DFT results

Compound & Space group & Functional & Shear modulus G [GPa] & Modulus of elasticity in tension [GPa] \\
\hline
KHf$_{2}$V$_{3}$O$_{12}$ & R$\bar{3}$c, #167 & r2SCAN & 38 & 101 \\
AsPSe3 & P21/c & r2SCAN+D4 & 12 & 30 \\
KTi2OTe2 & P4/mmm & r2SCAN+rVV10 & 30 & 75 \\
pyrite-type SiN$_{2}$ & - & r2SCAN & 369 & 820 \\
NiMo$_{3}$F$_{20}$ & P$\bar{1}$, #2 & r2SCAN+U+rVV10 & 12 & 29 \\
calcium metaantimonate (CaSb$_{2}$O$_{6}$) & P6$_{3}$/mcm, #193 & r2SCAN & 45 & 119 \\
Cs4MgCl6 & R-3c & r2SCAN+rVV10 & 10 & 25 \\
Li$_{2}$MgCl$_{4}$ & P4$_{1}$22, #91 & r2SCAN+rVV10 & 15 & 39 \\
NaCa$_{4}$Hg$_{2}$TlC$_{16}$ & P$\bar{3}$m1, #164 & r2SCAN+rVV10 & 63 & 153 \\
PdAl & P2$_{1}$3, #198 & r2SCAN & 74 & 192 \\
Rh$_{5}$Pd$_{2}$ & R$\bar{3}$m, #166 & PBEsol & 123 & 321 \\
iron orthotantalate (FeTaO$_{4}$) & C2/m, #12 & r2SCAN+U & 65 & 175 \\
Hf$_{5}$TaN$_{6}$ & C2/m, #12 & r2SCAN & 155 & 394 \\
Na$_{2}$MgSnSe$_{4}$ & P4/nbm, #125 & r2SCAN+rVV10 & 9 & 26 \\
RuIr & P$\bar{6}$m2, #187 & r2SCAN & 176 & 455 \\
Cs4Mg3Cd3Te8 & I222 & r2SCAN+rVV10 & 11 & 28 \\
Sr$_{2}$Ca$_{2}$Be$_{3}$(SO$_{4}$)F$_{12}$ & P$\bar{4}$m2, #115 & r2SCAN & 24 & 65 \\
(COS)(CO$_{2}$)$_{5}$ & Pc, #7 & r2SCAN+rVV10 & 4 & 10 \\
Ni5Ga2N & Cmmm & r2SCAN & 61 & 166 \\
Li$_{2}$TiTeO$_{6}$ & Pnn2, #34 & r2SCAN & 62 & 156 \\
La$_{2}$HfN$_{3}$ & P$\bar{3}$m1, #164 & r2SCAN & 97 & 245 \\
Rb$_{2}$La$_{2}$Ta$_{2}$O$_{9}$ & P4/mmm, #123 & r2SCAN & 36 & 93 \\
Pt$_{3}$AgSn$_{4}$ & P$\bar{3}$m1, #164 & r2SCAN & 32 & 88 \\
NbW$_{2}$B$_{3}$ & Cmcm, #63 & r2SCAN & 211 & 521 \\